r²SCAN run on LiCuO [I4/mmm], (001) surface finished: surface energy per unit area = 0.56 J/m^2